Simulation summary

YGaAl2N4 [Pmm2, #25], +1.2% axial strain in the [010] direction by r2SCAN+D3(BJ)-ATM => static dielectric constant 10.6
NiAu3 [P4/mmm, #123] by OFR2 => density of states within about 0.2 eV of the Fermi level 0.611 states/eV per atom
AuInTe4 [C2/m, #12], (001)-plane biaxial strain: -1.5% by DFT-PBEsol => longest distance from In to its first shell of neighbours 2.995 Å, strain normal to the (001) plane 1.287 %
Sn3Si2 [Imm2, #44] by GFN1-xTB (tight binding) (remark: without LO-TO splitting) => highest zone-center phonon frequency 426 cm⁻¹
CdPb5Se6 [C2/m, #12] by DFT-r2SCAN => longitudinal speed of sound in a polycrystal 3.274 km/s, transverse speed of sound in a polycrystal 1.792 km/s, elastic Debye temperature 194.9 K
LaY2AlN [P4/mmm, #123] by DFT-r2SCAN => formation energy -1.00 eV per atom
TaBiV2O10 [Amm2, #38] by DFT-PBEsol (remark: without LO-TO splitting) => highest zone-center phonon frequency 962 cm⁻¹
Pb3Sn2S4Se [R3m, #160] by LAK (remark: doubtful) => hole mass (harmonic mean over directions) 0.122 m_e
CaFe2O4-type SrY2O4 by DFT-PBEsol => mean electronic relative permittivity 4.229, long-wavelength refractive index (mean over directions) 2.056
Sc2RuCd2 [I4/mmm, #139], in the Sc2RuZn2 lattice by DFT-r2SCAN (remark: without LO-TO splitting) => highest zone-center phonon frequency 340 cm⁻¹
SO2 [P21, #4] by HSE06+D3 => lattice constant b 4.446 Å, lattice constant c 6.533 Å, density 1.812 g/cm³, mean distance to the nearest neighbour 1.423 Å, β of the conventional cell 101.5 °, shortest distance from O to its first shell of neighbours 1.423 Å [measured: SO2 (phase not stated): density = 1.928 g/cm³ (82 K)]
Nb [Im-3m, #229], (001)-plane biaxial strain: +2% by GFN1-xTB (tight binding) => energy relative to the unstrained cell 6.634 meV/atom, mean in-plane stress, positive in tension 2.579 GPa
Föppl-structure LiO, -1.5% axial strain in the [11-20] direction by DFT-r2SCAN (remark: doubtful) => mean lattice thermal conductivity at 300 K 7.951 W/(m K), lattice thermal conductivity along the c axis at 300 K 6.518 W/(m K), mean lattice thermal conductivity at 300 K with a single isotope of each element 8.045 W/(m K)
Au2SnS2Se [Cmc21, #36] by DFT-PBEsol => volume 25.8 Å³ per atom
BaPt2Au4 [I4/mmm, #139] by vdW-DF-cx => density of states within about 0.2 eV of the Fermi level 0.429 states/eV per atom
AlInSi2S6 [Cm, #8], +2.4% [100] uniaxial strain, lateral dimensions fixed by rVV10 (remark: without LO-TO splitting) => highest zone-center phonon frequency 550 cm⁻¹